Relaxed structures from a DFT study of atomic H adsorbed on Al-terminated γ-TiAl(110) precovered with 7.3 Br per nm²

They can include metastable forms and reference structures, such as a clean host or a free molecule. Learned potentials proposed many of the starting structures, and made any amorphous part.

A slab (Al48Br10HTi36), relaxed in rev-vdW-DF2 with the first 48 atoms held:
95
Lattice="12.1905 0 0 -4.0635 11.2331 0 0 0 25" pbc="T T F"
Al 0 1.404 6
Al 4.064 1.404 6
Al 8.127 1.404 6
Al 0 4.212 6
Al 4.064 4.212 6
Al 8.127 4.212 6
Al 0 7.021 6
Al 4.064 7.021 6
Al 8.127 7.021 6
Al 0 9.829 6
Al 4.064 9.829 6
Al 8.127 9.829 6
Ti 2.032 0 7.404
Ti 6.095 0 7.404
Ti 10.159 0 7.404
Ti 2.032 2.808 7.404
Ti 6.095 2.808 7.404
Ti 10.159 2.808 7.404
Ti -2.032 5.617 7.404
Ti 2.032 5.617 7.404
Ti 6.095 5.617 7.404
Ti -2.032 8.425 7.404
Ti 2.032 8.425 7.404
Ti 6.095 8.425 7.404
Al 0 1.404 8.808
Al 4.064 1.404 8.808
Al 8.127 1.404 8.808
Al 0 4.212 8.808
Al 4.064 4.212 8.808
Al 8.127 4.212 8.808
Al 0 7.021 8.808
Al 4.064 7.021 8.808
Al 8.127 7.021 8.808
Al 0 9.829 8.808
Al 4.064 9.829 8.808
Al 8.127 9.829 8.808
Ti 2.032 0 10.212
Ti 6.095 0 10.212
Ti 10.159 0 10.212
Ti 2.032 2.808 10.212
Ti 6.095 2.808 10.212
Ti 10.159 2.808 10.212
Ti -2.032 5.617 10.212
Ti 2.032 5.617 10.212
Ti 6.095 5.617 10.212
Ti -2.032 8.425 10.212
Ti 2.032 8.425 10.212
Ti 6.095 8.425 10.212
Al 8.133 1.412 11.566
Al 4.056 4.164 11.637
Al 8.12 4.231 11.569
Al 0.024 7.028 11.643
Al 4.082 6.993 11.563
Al 8.089 7.081 11.576
Al 4.067 9.817 11.575
Al 0.007 1.446 11.708
Al 4.077 1.356 11.676
Al 0.02 4.223 11.74
Al 0.014 9.793 11.72
Al 8.105 9.869 11.666
Ti 6.175 2.772 12.93
Ti 6.035 5.602 12.926
Ti 10.045 5.775 12.9
Ti 10.095 0.066 12.982
Ti 2.171 5.623 13.034
Ti 6.015 8.418 12.97
Ti -2.039 11.221 12.999
Ti 2.123 11.176 13.003
Ti 2.122 2.743 13.124
Ti 10.045 2.863 13.056
Ti 2.205 8.311 13.079
Ti -2.189 8.474 13.183
H 2.566 6.964 14.325
Al -0.035 7.094 14.339
Al 8.101 1.422 14.444
Al 8.077 4.24 14.402
Al 7.847 7.018 14.387
Al 4.134 9.818 14.461
Al 7.596 9.879 14.504
Al 4.774 4.165 14.744
Al 4.418 7.01 14.665
Al 4.893 1.341 14.813
Al -0.95 4.299 14.837
Al 11.118 1.452 15.029
Al 1.062 9.752 15.016
Br 2.342 1.077 15.28
Br 2.195 4.31 15.264
Br -2.634 9.092 15.792
Br 7.931 5.612 16.535
Br 8.171 0.023 16.599
Br -0.444 5.873 16.649
Br 5.059 2.798 16.893
Br 4.179 7.013 16.999
Br -0.584 1.671 17.294
Br 0.577 9.714 17.281

A slab (Al48Br10HTi36), relaxed in rev-vdW-DF2 with the first 48 atoms held:
95
Lattice="12.1905 0 0 -4.0635 11.2331 0 0 0 25" pbc="T T F"
Al 0 1.404 6
Al 4.064 1.404 6
Al 8.127 1.404 6
Al 0 4.212 6
Al 4.064 4.212 6
Al 8.127 4.212 6
Al 0 7.021 6
Al 4.064 7.021 6
Al 8.127 7.021 6
Al 0 9.829 6
Al 4.064 9.829 6
Al 8.127 9.829 6
Ti 2.032 0 7.404
Ti 6.095 0 7.404
Ti 10.159 0 7.404
Ti 2.032 2.808 7.404
Ti 6.095 2.808 7.404
Ti 10.159 2.808 7.404
Ti -2.032 5.617 7.404
Ti 2.032 5.617 7.404
Ti 6.095 5.617 7.404
Ti -2.032 8.425 7.404
Ti 2.032 8.425 7.404
Ti 6.095 8.425 7.404
Al 0 1.404 8.808
Al 4.064 1.404 8.808
Al 8.127 1.404 8.808
Al 0 4.212 8.808
Al 4.064 4.212 8.808
Al 8.127 4.212 8.808
Al 0 7.021 8.808
Al 4.064 7.021 8.808
Al 8.127 7.021 8.808
Al 0 9.829 8.808
Al 4.064 9.829 8.808
Al 8.127 9.829 8.808
Ti 2.032 0 10.212
Ti 6.095 0 10.212
Ti 10.159 0 10.212
Ti 2.032 2.808 10.212
Ti 6.095 2.808 10.212
Ti 10.159 2.808 10.212
Ti -2.032 5.617 10.212
Ti 2.032 5.617 10.212
Ti 6.095 5.617 10.212
Ti -2.032 8.425 10.212
Ti 2.032 8.425 10.212
Ti 6.095 8.425 10.212
Al 8.132 1.411 11.567
Al 4.056 4.163 11.637
Al 8.12 4.231 11.57
Al 0.024 7.028 11.641
Al 4.081 6.992 11.564
Al 8.09 7.08 11.578
Al 4.067 9.817 11.575
Al 0.007 1.445 11.707
Al 4.076 1.356 11.676
Al 0.02 4.221 11.738
Al 0.013 9.794 11.717
Al 8.106 9.868 11.666
Ti 6.174 2.771 12.931
Ti 6.034 5.602 12.925
Ti 10.051 5.771 12.898
Ti 10.097 0.065 12.981
Ti 2.168 5.621 13.033
Ti 6.014 8.418 12.971
Ti -2.04 11.224 13.002
Ti 2.12 11.175 13.004
Ti 2.119 2.741 13.125
Ti 10.046 2.861 13.057
Ti 2.198 8.311 13.078
Ti -2.177 8.473 13.178
H 2.563 6.963 14.324
Al -0.036 7.087 14.341
Al 8.101 1.421 14.444
Al 8.077 4.239 14.4
Al 7.848 7.021 14.384
Al 4.134 9.816 14.46
Al 7.598 9.877 14.503
Al 4.776 4.165 14.745
Al 4.415 7.009 14.664
Al 4.895 1.341 14.815
Al -0.947 4.301 14.839
Al 11.121 1.452 15.028
Al 1.062 9.752 15.02
Br 2.345 1.081 15.283
Br 2.192 4.311 15.263
Br -2.627 9.098 15.787
Br 7.936 5.616 16.53
Br 8.172 0.021 16.596
Br -0.444 5.87 16.656
Br 5.06 2.803 16.894
Br 4.181 7.01 16.999
Br -0.584 1.667 17.294
Br 0.58 9.715 17.285

A slab (Al48Br10HTi36), relaxed in rev-vdW-DF2 with the first 48 atoms held:
95
Lattice="12.1905 0 0 -4.0635 11.2331 0 0 0 25" pbc="T T F"
Al 0 1.404 6
Al 4.064 1.404 6
Al 8.127 1.404 6
Al 0 4.212 6
Al 4.064 4.212 6
Al 8.127 4.212 6
Al 0 7.021 6
Al 4.064 7.021 6
Al 8.127 7.021 6
Al 0 9.829 6
Al 4.064 9.829 6
Al 8.127 9.829 6
Ti 2.032 0 7.404
Ti 6.095 0 7.404
Ti 10.159 0 7.404
Ti 2.032 2.808 7.404
Ti 6.095 2.808 7.404
Ti 10.159 2.808 7.404
Ti -2.032 5.617 7.404
Ti 2.032 5.617 7.404
Ti 6.095 5.617 7.404
Ti -2.032 8.425 7.404
Ti 2.032 8.425 7.404
Ti 6.095 8.425 7.404
Al 0 1.404 8.808
Al 4.064 1.404 8.808
Al 8.127 1.404 8.808
Al 0 4.212 8.808
Al 4.064 4.212 8.808
Al 8.127 4.212 8.808
Al 0 7.021 8.808
Al 4.064 7.021 8.808
Al 8.127 7.021 8.808
Al 0 9.829 8.808
Al 4.064 9.829 8.808
Al 8.127 9.829 8.808
Ti 2.032 0 10.212
Ti 6.095 0 10.212
Ti 10.159 0 10.212
Ti 2.032 2.808 10.212
Ti 6.095 2.808 10.212
Ti 10.159 2.808 10.212
Ti -2.032 5.617 10.212
Ti 2.032 5.617 10.212
Ti 6.095 5.617 10.212
Ti -2.032 8.425 10.212
Ti 2.032 8.425 10.212
Ti 6.095 8.425 10.212
Al 8.136 1.411 11.57
Al 4.051 4.149 11.601
Al -0.005 4.247 11.647
Al 8.155 4.273 11.604
Al 0.034 7.033 11.638
Al 4.051 6.983 11.575
Al 4.064 9.824 11.575
Al -0.003 1.403 11.653
Al 4.038 1.353 11.718
Al 8.119 7.032 11.675
Al 0.002 9.828 11.717
Al 8.102 9.806 11.657
Ti 6.162 2.795 12.902
Ti 6.03 5.592 12.898
Ti 6.032 11.231 12.929
Ti 1.959 2.81 13.03
Ti 10.18 2.888 12.963
Ti -2.032 8.41 12.973
Ti 2.2 8.393 12.982
Ti 5.996 8.393 13.012
Ti 2.153 5.531 13.076
Ti -2.016 5.695 13.149
Ti -2.147 11.174 13.097
Ti 2.127 11.184 13.078
H 1.684 4.184 14.323
Al 8.18 1.392 14.378
Al 4.268 4.146 14.378
Al 8.052 4.178 14.389
Al 0.138 7 14.351
Al 4.063 6.947 14.463
Al 4.193 9.814 14.465
Al -0.202 4.234 14.617
Al 11.49 1.391 14.733
Al 7.316 9.819 14.811
Al 5.112 1.439 14.963
Al 6.837 7.079 15.106
Br 1.889 1.491 15.248
Br -2.32 9.493 15.24
Al 1.584 9.913 15.357
Br 9.039 6.137 15.84
Br 8.298 2.642 16.533
Br 0.467 8.123 16.649
Br 4.541 2.974 16.786
Br 11.255 0.011 16.911
Br 0.061 4.19 16.966
Br 5.377 6.78 17.006
Br 3.487 10.077 16.971
